Computed values

Compound	Space group	System	Method	Remark	Result
aqueous reaction of water with the MoO3 model cluster MoO2(OH)-OMoO2OH that breaks the Mo–O bond	-	neat H₂O, hydrolytic route, 2 added explicit H₂O	r2SCAN-D4/SMD//B3LYP-D4	this method missed its lab check; includes the metal's uptake of water; the metal may hold too few waters; forms with a further bridge, which can be much lower, were left out	Gibbs free energy of the reactant complex relative to the separated reactants at 25 °C -14.7 kJ mol⁻¹; activation free energy ΔG‡ for breaking the Mo-O bond at 25 °C (referenced to infinitely separated reactants) 19.2 kJ mol⁻¹; Gibbs free energy of the product complex relative to the separated reactants at 25 °C 0.5 kJ mol⁻¹
the reaction WO2Cl2* → WOCl2* + O* on Si-terminated tetragonal WSi2(112) precovered with 4.0 N(CH3)2 per nm²	-	1.24 nm² cell	rev-vdW-DF2	this method missed its lab check on clean surfaces' barriers; the surface itself rearranges; the layer rearranges into a higher form than its reference, and a lower one may exist	reaction barrier measured from the adsorbed reactant 0.95 eV; change in apparent activation energy relative to the clean surface, both measured from the gas phase 1.31 eV
interstitial H near the interface of HfO2/SiO2 on Si(001)	-	4.8 Å into the amorphous HfO2 from interface 2, the first interface of SiO2 with HfO2, bonded to 1 O at charge +1, bonded to 3 Hf at charge -1, Fermi level at the VBM of Si, against H2 molecules	r²SCAN	one site in one model; not checked against measurements	ΔH_f (q = +1) 0.60 eV; ΔH_f (q = -1) 0.41 eV
GaAs(110) (clean surface)	-	O atom (bonded to C) of intact adsorbed CO, at a coverage of 0.74/nm²	r2SCAN+rVV10	-	r(O-C) 1.13 angstrom; Δz above the uppermost heavy atom of the adsorbate-free surface 2.3 angstrom
ordered Hf0.5Zr0.5O2	Pc, monoclinic	W dopant on a Hf site next to a Hf vacancy defect, polar orthorhombic phase, Hf and Zr in alternate (001) planes, charge -1, spin 1/2, about C1 symmetry, nucleus: Zr with 7 O at 2.01 to 2.28 Å, 2.15 Å from the atom with the most spin	PBEsol on HSE06 geometries	this charge is never the stable one; the isotropic part is numerically unsure by about 3 MHz; the isotropic part lacks core polarization	⁹¹Zr Fermi contact term A_iso 10.9 MHz
α-cristobalite SiO2(101) surface with 4.9 single silanols/nm²	-	etch step (*O)3SiF + HF(g) → (*O)2SiF2 + *OH (HF breaking the Si-O back bond; biaxially strained by +4%), supercell cross-section 1.76 nm²	r2SCAN+rVV10	not checked against measurements	reactant adsorption energy (negative if bound) -0.80 eV; reaction energy ΔE_r (product relative to isolated reactants) -0.41 eV; energy change on forming the product from the separated reactants at the most favourable site identified -0.54 eV
MoC	P-6m2	In migration by the vacancy mechanism, on C's site, paired with a vacancy of C, rich limits set by the pure elements or spontaneous vacancies, ignoring other compounds	PBEsol on r2SCAN geometries	the same calculation in r2SCAN missed its lab check; an upper bound; diffusion in real samples may be far faster	E_a for diffusion, equilibrium c_v, Mo-rich 3.76 eV; E_a for diffusion, equilibrium c_v, C-rich 4.21 eV
magnesium oxide	-	B dopant on a Mg site next to a Ti dopant on a Mg site, charge -1, spin 1, about Cs symmetry, nucleus: O with 5 Mg at 1.98 to 2.06 Å, 4.7 Å from the atom with the most spin	HSE06	-	isotropic hyperfine interaction with the oxygen-17 nucleus -3.36 MHz; uniaxial hyperfine constant b of the oxygen-17 nucleus (A∥ = a + 2b) -0.57 MHz; ¹⁷O quadrupole coupling constant 1.52 MHz; asymmetry parameter η 0.05; integrated spin magnetization in the atom's Voronoi volume 0.009 electrons; s contribution to the site's PAW-sphere spin magnetisation 0.001 electrons
gallium nitride	-	Ca dopant on a Ga site next to a Fe dopant on a Ga site, ground-state configuration in each charge state	r²SCAN	not checked against measurements	lowest eigenvalue of the elastic dipole tensor in charge state 0 (positive for lattice expansion) 9.1 eV; intermediate principal elastic dipole component, charge 0 (sign convention: positive = expansive) 13.5 eV; highest principal component of the elastic dipole tensor, P_max (charge state 0, positive for expansion of the host) 14.7 eV
gas-phase reaction SiH2I2 + CH3C(O)OH → SiHI2OC(CH3)(O) + H2	-	-	PW6B95-D3(BJ)//ωB97X-D3(BJ)	-	enthalpy change from reactants to products at 298 K -73.3 kJ mol⁻¹
amorphous In-Zn-O with In:Zn = 1:3	-	O atom (bonded to 1 In and 3 Zn; 2.87 Å from the defect) at interstitial H (charge -1; as H on metal; nearest metals Zn at 1.6 Å, Zn at 1.9 Å, In at 2.2 Å, Zn at 3.0 Å and Zn at 3.1 Å)	r²SCAN	not checked against measurements; a learned potential made the glass; usually not the lowest form at this charge; without the cell's charged background, about 0.2 eV higher per unit of positive charge; with the core hole its sign may differ	O 1s XPS binding energy shift (initial-state approximation) referenced to the mean of all O sites in the defect-free film -0.10 eV; initial-state O 1s core-level binding energy shift relative to the same atom in the defect-free structure -0.05 eV
hexagonal lanthanum oxide	-	Cr dopant on a La site, total magnetic moment 2 μB for q = +1 and 3 μB for q = 0	DD-r2SCAN	such values missed their lab check	E(q = +1, R_eq of q = 0) − E(q = +1, R_eq of q = +1) 1.67 eV; S_HR in charge state +1, from the geometry of charge state 0 38; energy of the effective phonon mode at charge +1, 1D configuration coordinate for the +1/0 transition 41 meV; E(q = 0, R_eq of q = +1) − E(q = 0, R_eq of q = 0) 1.72 eV; S_HR in charge state 0, from the geometry of charge state +1 43; energy of the effective phonon mode at charge 0, 1D configuration coordinate for the +1/0 transition 37 meV
corundum (alumina)	-	Ag dopant on an Al site, total magnetic moment 0 μB for q = +2 and 1 μB for q = +1	DD-r2SCAN	-	ΔQ (+2/+1) 1.28 amu^½ Å; largest single-atom relaxation between charge states +2 and +1 0.14 angstrom
gaseous NH3	-	name: ammonia	binary-encounter-Bethe (BEB) theory on G0W0 levels//ωB97X-D3(BJ)	this method missed its lab check	peak total electron-impact ionisation cross-section 3.20 Å²
amorphous indium gallium zinc oxide with an atomic ratio of In:Ga:Zn = 1:4:1	-	Zn atom (bonded to 4 O; to 5 O without the defect; 2.20 Å from the defect) at an O vacancy (charge 0; the missing O was bonded to 1 In, 1 Ga and 1 Zn; nearest metals Ga at 1.5 Å, In at 1.6 Å, Zn at 2.2 Å, Ga at 3.3 Å and Ga at 3.6 Å)	LAK on r2SCAN geometries	such values missed their lab check; a learned potential made the glass	⁶⁷Zn quadrupole coupling constant (C_Q) -9.9 MHz
the aqueous equilibrium [Pd(CH3N5)(OH)(H2O)2]⁺ + CH2N5⁻ ⇌ [Pd(CH2N5)(CH3N5)(OH)(H2O)] + H2O	-	ligand, in any protonation state: 5-aminotetrazolate	DLPNO-CCSD(T)/CBS//B3LYP-D4 plus ωB97M-V/SMD solvation with no outer waters	the same calculation in ωB97M-V/SMD missed its lab check; the method's mean absolute error on like measurements is 9.5 log units	log10 of the complex formation constant at 25 °C 12.2
dimerized Si(100) (2×1) with a monolayer of F, one on each dimer atom	-	C atom (in C9H17N2Zr; bonded to 3 H and N; one of 4 alike) of reacted ZrCp(NMe2)3 (split into C9H17FN2Zr (with F from the slab, on F) and C2H6N (on Si)), at a coverage of 0.85/nm²	PBEsol ΔSCF on r2SCAN+rVV10 geometries	not checked against measurements; other products may be lower	carbon 1s binding energy minus that of carbon bonded to 3 hydrogen atoms and one nitrogen atom in gaseous ZrCp(NMe2)3 0.37 eV
amorphous indium gallium zinc oxide with an atomic ratio of In:Ga:Zn = 3:2:1	-	O atom (neighbours Ga at 1.88 Å (which has 4 O), Zn at 1.95 Å (4 O), In at 2.24 Å (5 O); 3.81 Å from the defect) at an O vacancy holding one H (charge -1; as H on metal; the missing O was bonded to 4 In; nearest metals In at 1.9 Å, In at 2.1 Å, In at 2.4 Å, In at 2.9 Å and Ga at 3.5 Å)	HSE06 on r2SCAN geometries	such values missed their lab check; a learned potential made the glass; it may ionize in a larger cell; metals trap two of the electrons, and in HSE06 such forms are almost never as stable as charge +1	NQCC C_Q for ¹⁷O 6.28 MHz; electric field gradient asymmetry parameter 0.63
an N vacancy near the interface of SiO2 on the polar faces of Al0.25Ga0.75N	-	5.9 Å into the Al0.25Ga0.75N from interface 2, the N face, (000-1), of Al0.25Ga0.75N against SiO2, at a site bonded to 2 Al + 2 Ga	TASK	one site in one model; the same calculation in HSE06 missed its lab check	effective U for charge state 0 0.28 eV
amorphous Si40O40N18C10H14 cell representing SiOCN with 11 at.% H	-	reaction Si-N + CH3OH → Si-OCH3 + H-N of one molecule with one Si-N bond, first-order saddle point, one 1.74 Å bond chosen as representative, attacked Si (2 O, 2 N), leaving N (3 Si, at 107° and 124° to the bond)	r2SCAN+rVV10	the glass is a bond-switching model	imaginary-mode wavenumber with the rest of the host held rigid 663 cm^-1; Si(attacked)–N(leaving) distance 1.97 angstrom; Si–O distance (attacked atom to the molecule's O) 1.92 angstrom; O(molecule)–H(transferred) distance 1.21 angstrom; leaving N–transferred H separation 1.23 angstrom
gaseous OsMe3	-	name: trimethylosmium	binary-encounter-Bethe (BEB) theory on G0W0 levels//ωB97X-D3(BJ)	not checked against measurements	ionization rate constant K_iz for Maxwellian electrons at T_e = 2 eV 1.4e-15 m³/s; ionization rate constant K_iz for Maxwellian electrons at T_e = 3 eV 7.7e-15 m³/s; ionization rate constant K_iz for Maxwellian electrons at T_e = 5 eV 3.7e-14 m³/s; ionization rate constant K_iz for Maxwellian electrons at T_e = 10 eV 1.6e-13 m³/s
antipolar Pbca-ZrO2 with 12.5% of the host cations replaced by lanthanum and 3.12% of the oxygen sites left vacant to compensate	-	coherent with the (111) plane of the polar phase at +2% biaxial strain, in its own most stable orientation, one SQS supercell (Zr28La4O62)	HSE06 on r2SCAN+rVV10 geometries	not checked against measurements	energy with respect to the monoclinic-phase film -13.7 meV per formula unit
fluorinated monoclinic HfO2(001), with 7.6 bridging F per nm², then modified (added HF: 0.9 per nm²)	-	recoil ejection of H from the surface, H coordinated to 1 O of the surface and sitting 0.04 Å below the top atom, one run after a 5.681 eV kick straight out along the normal, lateral cell area 1.06 nm², 0 K	r2SCAN molecular dynamics	-	peak magnitude of the restoring force acting on the H recoil 5.88 eV/Å; vertical distance risen by H at the point of strongest force 0.35 angstrom; trajectory angle to the surface normal upon detachment of the hydrogen 18 degrees; lateral KE of the ejected H as it comes clear 0.02 eV; instantaneous kinetic energy of the substrate atoms as the H breaks clear 0.03 eV; maximum atomic displacement in the slab as the H atom clears the surface 0.15 angstrom
gaseous ZnEt(iBu)	-	name: ethyl(isobutyl)zinc	G0W0@ωB97X-D3(BJ)//ωB97X-D3(BJ)	-	binding energy of occupied level 1 counted down from the HOMO, degenerate levels counted once 8.7 eV
rutile SnO2	P42/mnm	Al on Sn's site next to Ta on Sn's site, charge +1, spin 1/2, about Cs symmetry, nucleus: Ta with 6 O at 1.92 to 2.06 Å, part of the defect, 4.7 Å from the atom with the most spin	r2SCAN on HSE06 geometries	transition-metal guests' couplings missed their lab check; the isotropic part lacks core polarization; in a test radical the isotropic part was over 25% off the all-electron value	anisotropic hf constant b(¹⁸¹Ta) (defined by A∥ = a + 2b) 0.08 MHz
gas-phase dissociative ionization e⁻ + Co(iPr-amd)2 → Co(iPr-amd) + iPr-amd⁺ (rearranged) + 2 e⁻	-	iPr-amd: N,N'-diisopropylacetamidinato	r2SCAN-D4//ωB97X-D3(BJ)	not checked against measurements	reaction threshold energy from thermochemistry at 0 K 9.80 eV
carbon	Fd-3m, cubic	interstitial Na atom at an intrinsic stacking fault (ISF) on (111), charge state +1	HSE06 on r2SCAN geometries (VASP)	not checked against measurements	segregation energy at the lowest-energy site in the fault (negative = bound) -3.124 eV
the reaction SiHCl3* → SiCl3* + H* on Ru/Si-terminated CsCl-type RuSi(110) precovered with 12.3 O per nm²	-	0.97 nm² cell	rev-vdW-DF2	this method missed its lab check on clean surfaces' barriers; the layer has a lower arrangement that the search missed; the barrier may be too high, as the path starts above the reactants' lowest state; the surface itself rearranges; counts from the reactant's rearranged layer; the top may be too high, as its layer is in a higher form than the reactant's; the search may have missed a lower arrangement of the layer; may include a further rebuilding of the surface; the clean surface's value is doubtful	change in apparent activation energy relative to the clean surface, both measured from the gas phase 1.62 eV
m-HfO2(001) between two Ti3AlC(001) contacts	-	Hf atom (bonded to 7 O at 2.02 to 2.32 Å; bonded to the added O; 3.0 Å into the monoclinic HfO2(001) from the electrode's outer plane) at interstitial O (1.9 Å into the monoclinic HfO2(001) from the electrode's outer plane) in a stack	r²SCAN	one small model of the interface; the stack's own moments are left out	ground-state QTAIM charge of Hf 2.72 e; number of electrons gained by the core-ionized atom in bands within ~1 eV of E_F 0.67
zinc-blende AlAs	F-43m	C migration by the interstitial mechanism, path: the lowest for long-range travel, charge -2	r²SCAN	a rival form or path lies close; not checked against measurements	migration energy E_m at ΔV/V_0 = -1.5% (hydrostatic) 0.958 eV; migration energy E_m at ΔV/V_0 = +1.5% (hydrostatic) 0.876 eV; migration energy at -2% biaxial strain in the (001) plane for the most favorable orientation 1.094 eV; migration energy at +2% biaxial strain in the (001) plane for the most favorable orientation 0.946 eV; activation energy for migration in the most favorable orientation, uniaxially stressed along [110] to -1% strain 1.015 eV; activation energy for migration in the most favorable orientation, uniaxially stressed along [110] to +1% strain 0.962 eV
pristine tungsten (110) substrate	-	adsorbed product of the step W(CO)5* → W(CO)4* + CO* (earlier: W(CO)6 dissociates at its bond to CO), at a coverage of 0.88/nm²	r2SCAN on r2SCAN+rVV10 geometries	the product may have lower forms	work function of the adsorbate-covered surface 5.39 eV
hydroxylated (0001) slab of wurtzite ZnO (bridging OH: 5.6 nm⁻²)	-	Hf atom (bonded to 3 N and C, and to 2 O of the surface) of intact adsorbed HfCp(NMe2)3, at a coverage of 0.92/nm²	PBEsol ΔSCF on r2SCAN+rVV10 geometries	not checked against measurements; the slab has an unscreened polarization field; partly dissociated, with a bond stretched by over 18%; a bond of the surface opens; less sure for a transition metal in a compound	shift in Hf 4f7/2 binding energy from that of Hf bound to 3 N and 5 C in tris(dimethylamido)cyclopentadienylhafnium vapour -2.15 eV